First-principles data

[r2SCAN+rVV10] non-crystalline Si0.9Y0.1O0.82N0.75 (remark: a learned potential made the glass): density ρ = 2.974 g/cm^3, E = 143 GPa, average coordination number of the cations = 4.21, bond length averaged over all bonds = 1.788 Å, formation energy E_f = -2.05 eV/atom
[r2SCAN+rVV10] non-crystalline HfO2–BaO (68 mol% HfO2, 32 mol% BaO) (remark: a learned potential made the glass): density ρ = 7.868 g/cm^3, E = 91.6 GPa, average coordination number of the cations = 6.52, bond length averaged over all bonds = 2.350 Å, formation energy E_f = -3.60 eV/atom
[r2SCAN+rVV10] amorphous Hf58La42 oxynitride with 9% N (remark: a learned potential made the glass): density ρ = 8.083 g/cm^3, E = 113 GPa, average coordination number of the cations = 6.42, bond length averaged over all bonds = 2.287 Å, formation energy E_f = -3.57 eV/atom
[r2SCAN+rVV10] amorphous Al42Te58 oxide (remark: a learned potential made the glass): density ρ = 4.674 g/cm^3, E = 57.8 GPa, average coordination number of the cations = 4.11, bond length averaged over all bonds = 1.869 Å, formation energy E_f = -1.90 eV/atom
[r2SCAN+rVV10] amorphous Sb20In5Te75 (remark: a learned potential made the glass): density ρ = 5.867 g/cm^3, E = 22.3 GPa, mean number of nearest neighbours = 2.69, bond length averaged over all bonds = 2.894 Å, formation energy E_f = 0.00244 eV/atom
[r2SCAN+rVV10] non-crystalline SiO2–BaO (81 mol% SiO2, 19 mol% BaO) (remark: a learned potential made the glass): density ρ = 2.976 g/cm^3, E = 60.1 GPa, average coordination number of the cations = 4.62, bond length averaged over all bonds = 1.986 Å, formation energy E_f = -3.05 eV/atom
[a learned potential] non-crystalline Si0.68Al0.26Ti0.06O1.63N0.16: density ρ = 2.441 g/cm^3, number density of atoms = 71.56 atoms/nm³, average coordination number of the cations = 4.075
[r2SCAN+rVV10] non-crystalline Ge29Si19Se52 (at.%) (remark: a learned potential made the glass): density ρ = 4.020 g/cm^3, E = 25.1 GPa, mean number of nearest neighbours = 2.97, bond length averaged over all bonds = 2.398 Å, formation energy E_f = -0.205 eV/atom
[r2SCAN+rVV10] amorphous Si50La21B19Ge10 oxide (remark: a learned potential made the glass): density ρ = 3.482 g/cm^3, E = 65.1 GPa, average coordination number of the cations = 4.49, bond length averaged over all bonds = 1.906 Å, formation energy E_f = -2.93 eV/atom
[r2SCAN+rVV10] amorphous Hf70Al23Ta7 oxide (remark: a learned potential made the glass): density ρ = 8.121 g/cm^3, E = 147 GPa, average coordination number of the cations = 5.96, bond length averaged over all bonds = 2.046 Å, formation energy E_f = -3.57 eV/atom
[r2SCAN+rVV10] non-crystalline Sc2O3–Al2O3–HfO2 (31.7 mol% Sc2O3, 27 mol% Al2O3, 41.3 mol% HfO2) (remark: a learned potential made the glass): density ρ = 5.330 g/cm^3, E = 136 GPa, average coordination number of the cations = 5.50, bond length averaged over all bonds = 2.018 Å, formation energy E_f = -3.59 eV/atom
[r2SCAN+rVV10] amorphous Hf80Mg20 oxide (remark: a learned potential made the glass): density ρ = 8.652 g/cm^3, E = 141 GPa, average coordination number of the cations = 6.12, bond length averaged over all bonds = 2.093 Å, formation energy E_f = -3.62 eV/atom
[r2SCAN+rVV10] non-crystalline Ta2O5–TiO2–SrO (50.4 mol% Ta2O5, 37.6 mol% TiO2, 12 mol% SrO) (remark: a learned potential made the glass): density ρ = 6.599 g/cm^3, E = 84.1 GPa, average coordination number of the cations = 5.79, bond length averaged over all bonds = 2.033 Å, formation energy E_f = -3.12 eV/atom
[r2SCAN+rVV10] non-crystalline Ge28Sb36Se36 (at.%) (remark: a learned potential made the glass): density ρ = 5.304 g/cm^3, E = 29.9 GPa, mean number of nearest neighbours = 2.99, bond length averaged over all bonds = 2.628 Å, formation energy E_f = -0.0354 eV/atom
[r2SCAN+rVV10] amorphous Zr47La30Y15Ba8 oxide (remark: a learned potential made the glass): density ρ = 5.637 g/cm^3, E = 99.4 GPa, average coordination number of the cations = 6.49, bond length averaged over all bonds = 2.329 Å, formation energy E_f = -3.69 eV/atom
[r2SCAN] amorphous Cu68N32 (remark: a learned potential made the glass): density ρ = 5.951 g/cm^3, mean number of nearest neighbours = 8.11, bond length averaged over all bonds = 2.404 Å, formation energy E_f = 0.451 eV/atom
[r2SCAN+rVV10] non-crystalline TiO2–Al2O3 (78.8 mol% TiO2, 21.2 mol% Al2O3) (remark: a learned potential made the glass): density ρ = 3.665 g/cm^3, E = 138 GPa, average coordination number of the cations = 5.25, bond length averaged over all bonds = 1.899 Å, formation energy E_f = -3.27 eV/atom
[r2SCAN+rVV10] non-crystalline TiO2-SiO2-HfO2 (molar ratio 67:21:12) (remark: a learned potential made the glass): density ρ = 4.201 g/cm^3, E = 112 GPa, average coordination number of the cations = 5.33, bond length averaged over all bonds = 1.910 Å, formation energy E_f = -3.26 eV/atom
[r2SCAN+rVV10] amorphous In16As7Se55Te22 (remark: a learned potential made the glass): density ρ = 5.201 g/cm^3, E = 21.5 GPa, mean number of nearest neighbours = 2.80, bond length averaged over all bonds = 2.627 Å, formation energy E_f = -0.190 eV/atom
[r2SCAN+rVV10] non-crystalline Hf0.5Y0.5O1.62N0.09 (remark: a learned potential made the glass): density ρ = 7.290 g/cm^3, E = 123 GPa, average coordination number of the cations = 6.29, bond length averaged over all bonds = 2.204 Å, formation energy E_f = -3.68 eV/atom
[r2SCAN+rVV10] non-crystalline Ge19As15Se66 (at.%) (remark: a learned potential made the glass): density ρ = 4.176 g/cm^3, E = 13.5 GPa, mean number of nearest neighbours = 2.53, bond length averaged over all bonds = 2.395 Å, formation energy E_f = -0.131 eV/atom
[r2SCAN+rVV10] non-crystalline Ag22Sb6Se72 (at.%) (remark: a learned potential made the glass): density ρ = 5.656 g/cm^3, E = 24.0 GPa, mean number of nearest neighbours = 3.34, bond length averaged over all bonds = 2.615 Å, formation energy E_f = 0.0152 eV/atom
[r2SCAN+rVV10] non-crystalline As46Se54 (at.%) (remark: a learned potential made the glass): density ρ = 4.427 g/cm^3, E = 16.7 GPa, mean number of nearest neighbours = 2.46, bond length averaged over all bonds = 2.435 Å, formation energy E_f = -0.0272 eV/atom
[a learned potential] amorphous Ge31As19Te50: density ρ = 5.193 g/cm^3, number density of atoms = 31.10 atoms/nm³, mean number of nearest neighbours per atom = 2.895
[r2SCAN+rVV10] amorphous Hf60Ta24Nb16 oxide (remark: a learned potential made the glass): density ρ = 8.032 g/cm^3, E = 113 GPa, average coordination number of the cations = 6.09, bond length averaged over all bonds = 2.055 Å, formation energy E_f = -3.39 eV/atom
[a learned potential] non-crystalline SrO–Al2O3–SiO2–La2O3 (52.6 mol% SrO, 20.5 mol% Al2O3, 19.2 mol% SiO2, 7.7 mol% La2O3): density ρ = 3.991 g/cm^3, number density of atoms = 65.21 atoms/nm³, average coordination number of the cations = 5.444
[r2SCAN+rVV10] amorphous Hf59La41 oxynitride with 45% N (remark: a learned potential made the glass): density ρ = 8.094 g/cm^3, E = 107 GPa, average coordination number of the cations = 5.84, bond length averaged over all bonds = 2.294 Å, formation energy E_f = -2.77 eV/atom
[a learned potential] non-crystalline Si0.73Sc0.27O1.01N0.57: density ρ = 2.929 g/cm^3, number density of atoms = 80.15 atoms/nm³, average coordination number of the cations = 4.419
[r2SCAN+rVV10] non-crystalline Al2O3-Sc2O3 (molar ratio 51:49) (remark: a learned potential made the glass): density ρ = 3.510 g/cm^3, E = 137 GPa, average coordination number of the cations = 5.18, bond length averaged over all bonds = 1.972 Å, formation energy E_f = -3.51 eV/atom
[r2SCAN+rVV10] non-crystalline ZrO2–La2O3–SiO2–HfO2 (49.4 mol% ZrO2, 12.4 mol% La2O3, 22.5 mol% SiO2, 15.7 mol% HfO2) (remark: a learned potential made the glass): density ρ = 5.673 g/cm^3, E = 101 GPa, average coordination number of the cations = 6.06, bond length averaged over all bonds = 2.158 Å, formation energy E_f = -3.56 eV/atom
[r2SCAN+rVV10] non-crystalline SnO2-ZnO (molar ratio 60:40) (remark: a learned potential made the glass): density ρ = 6.378 g/cm^3, E = 119 GPa, average coordination number of the cations = 5.36, bond length averaged over all bonds = 2.050 Å, formation energy E_f = -1.70 eV/atom
[r2SCAN+rVV10] non-crystalline HfO2–La2O3–TiO2 (64.3 mol% HfO2, 19 mol% La2O3, 16.7 mol% TiO2) (remark: a learned potential made the glass): density ρ = 7.452 g/cm^3, E = 107 GPa, average coordination number of the cations = 6.31, bond length averaged over all bonds = 2.213 Å, formation energy E_f = -3.71 eV/atom